With DD-RSH-CAM, we obtain for a Se vacancy (V(Se)) in skippenite (Bi2TeSe2) a (2+/0) transition level above the valence band of 0.88 eV and a (2+/0) transition level below the conduction band of 0.20 eV.
Calculations on Mg on the La site (Mg(La)) in orthorhombic AuLaBaSeS2 (Cmcm, #63) with r²SCAN+rVV10 with HSE06 band edges yield a (+/0) donor level above the valence band of 0.26 eV, a (+/0) donor level below the conduction band of 2.17 eV, a (0/-) acceptor level above the valence band of 0.28 eV and a (0/-) acceptor level below the conduction band of 2.15 eV.
With DFT-r2SCAN, we obtain for P on the Ge site (P(Ge)) in alpha-quartz germanium dioxide (P3_121, #152) (remark: the host may rearrange around P_Ge(-1)) a (+/-) transition level above the valence band of 4.36 eV.
With DD-RSH-CAM, we obtain for an O vacancy (V(O)) in rhombohedral K3B6O10Br (R3m, #160) (on the 3a site, fractional coordinates 0, 0, 0.66) (remark: further charges may be stable) a (2+/0) transition level above the valence band of 4.89 eV and a (2+/0) transition level below the conduction band of 3.95 eV.
With DFT-HSE06, we obtain for a Tb vacancy (V(Tb)) in trigonal Tb2SiCl2 (P-3m1, #164) (remark: 4f levels left out) a (3+/2+) triple donor level above the valence band of 0.03 eV and a (3+/2+) triple donor level below the conduction band of 0.16 eV.
Calculations on antisite Cu on the Sc sublattice (Cu(Sc)) in trigonal GaScCu2O4 (P-3m1, #164) with DFT-HSE06 (remark: further charges may be stable) yield a (0/-) acceptor level above the valence band of 0.33 eV and a (0/-) acceptor level below the conduction band of 2.19 eV.
Calculations on Ni on the Li site (Ni(Li)) in cubic GaLiK2F6 (Fm-3m, #225) with DFT-HSE06 yield a (3+/2+) triple donor level above the valence band of 0.12 eV, a (3+/2+) triple donor level below the conduction band of 8.90 eV, a (2+/+) double donor level above the valence band of 0.90 eV, a (2+/+) double donor level below the conduction band of 8.13 eV, a (+/0) donor level above the valence band of 6.88 eV and a (+/0) donor level below the conduction band of 2.15 eV.
With r²SCAN+rVV10 with HSE06 band edges, we obtain for Se on As's site in HgIn4As4Se (R3m) (site 3a at 0 0 0.05) (remark: Its formation energy is below zero at every Fermi level, so either the crystal takes up this defect in bulk, or a competing phase that would limit it isn't listed) a (+/0) donor level above the valence band of 0.30 eV and a (+/0) donor level below the conduction band of 0.00 eV.
With r²SCAN+rVV10 with HSE06 band edges, we obtain for an In self-interstitial (In(i)) in tetragonal indium(III) telluride (I4_1md, #109) (remark: further charges may be stable) a (+/0) donor level above the valence band of 1.85 eV and a (+/0) donor level below the conduction band of 0.06 eV.
Calculations on a H vacancy (V(H)) in B1 potassium hydride with r²SCAN with HSE06 band edges yield a (+/0) donor level above the valence band of 2.79 eV, a (+/0) donor level below the conduction band of 1.70 eV, a (0/-) acceptor level above the valence band of 4.38 eV and a (0/-) acceptor level below the conduction band of 0.12 eV.
Calculations on a Zn vacancy (V(Zn)) in orthorhombic ZnCd2MgO4 (Imma, #74) with DD-RSH-CAM (remark: further charges may be stable) yield a (2+/2-) transition level above the valence band of 1.12 eV and a (2+/2-) transition level below the conduction band of 1.78 eV.
Calculations on Zn vacancy in Ag2ZnIn2S5 (Cm) with r²SCAN with HSE06 band edges (remark: further charges may be stable) yield a (-/2-) double acceptor level above the valence band of 0.98 eV and a (-/2-) double acceptor level below the conduction band of 0.26 eV.
With DFT-HSE06, we obtain for an interstitial H atom (H(i)) in monoclinic lanthanum tantalate (P2_1/c, #14) a (+/-) transition level above the valence band of 4.23 eV and a (+/-) transition level below the conduction band of 0.79 eV.
Calculations on Mo on Sr's site in scheelite-type SrMoO4 (I41/a) with r²SCAN with HSE06 band edges yield a (3+/2+) triple donor level above the valence band of 1.98 eV, a (3+/2+) triple donor level below the conduction band of 3.26 eV, a (2+/+) double donor level above the valence band of 2.51 eV, a (2+/+) double donor level below the conduction band of 2.74 eV, a (-/2-) double acceptor level above the valence band of 4.95 eV and a (-/2-) double acceptor level below the conduction band of 0.29 eV.
Calculations on N on the Te site (N(Te)) in orthorhombic AlHg2CuTe4 (Pmn2_1, #31) (on the 2a site, fractional coordinates 0, 0.14, 0.65) with r²SCAN+rVV10 with HSE06 band edges yield a (0/-) acceptor level above the valence band of 0.03 eV and a (0/-) acceptor level below the conduction band of 0.98 eV.
Calculations on a Cd vacancy (V(Cd)) in tetragonal ordered Mg0.2Cd0.8S (I-4, #82) with r²SCAN+rVV10 with HSE06 band edges (remark: further charges may be stable) yield a (2+/0) transition level above the valence band of 0.71 eV, a (2+/0) transition level below the conduction band of 1.87 eV, a (-/2-) double acceptor level above the valence band of 1.43 eV and a (-/2-) double acceptor level below the conduction band of 1.15 eV.
Calculations on Bi on Y's site in YBi(PO4)2 (I-4m2) with r²SCAN with HSE06 band edges (remark: further charges may be stable) yield a (0/4-) transition level above the valence band of 4.87 eV and a (0/4-) transition level below the conduction band of 1.37 eV.
With DD-RSH-CAM, we obtain for Cl on the Se site (Cl(Se)) in triclinic Bi4P6Se18 (P-1, #2) (on the 2i (0.17, 0.78, 0.3) site) a (+/-) transition level above the valence band of 1.64 eV and a (+/-) transition level below the conduction band of 0.52 eV.
With r²SCAN with HSE06 band edges, we obtain for an interstitial H atom (H(i)) in α-lithium orthoborate a (+/-) transition level above the valence band of 3.98 eV and a (+/-) transition level below the conduction band of 3.29 eV.
With r²SCAN+rVV10 with HSE06 band edges, we obtain for an O vacancy (V(O)) in monoclinic thallium tellurite (P2_1/c, #14) (4e site (0.41, 0.7, 0.3)) (remark: further charges may be stable) a (2+/0) transition level above the valence band of 1.48 eV and a (2+/0) transition level below the conduction band of 1.61 eV.
Calculations on F on the Se site (F(Se)) in orthorhombic ThCuTlSe3 (Cmcm, #63) (Wyckoff site 8f, x = 0, y = 0.37, z = 0.57) with r²SCAN+rVV10 with HSE06 band edges yield a (+/-) transition level above the valence band of 1.83 eV and a (+/-) transition level below the conduction band of 0.42 eV.
With DD-RSH-CAM, we obtain for antisite Cu on the K sublattice (Cu(K)) in monoclinic Cu4KAsS4 (P2_1, #4) a (0/2-) transition level above the valence band of 2.23 eV and a (0/2-) transition level below the conduction band of 0.55 eV.
Calculations on Li on Sr's site in rock-salt SrS (Fm-3m) with DD-RSH-CAM yield a (+/-) transition level above the valence band of 0.99 eV and a (+/-) transition level below the conduction band of 3.28 eV.
With DFT-HSE06, we obtain for Al on the Sn site (Al(Sn)) in orthorhombic SnMgAsP (I2_12_12_1, #24) (remark: further charges may be stable) a (+/-) transition level above the valence band of 0.08 eV and a (+/-) transition level below the conduction band of 1.63 eV.